Computed values

## WNbAlN<sub>3</sub> (P-62c, no. 190)
PBE results
density: 8.815 g/cc
mean NN distance: 1.952 angstrom
lattice parameter a: 5.062 angstrom
lattice parameter c: 5.870 angstrom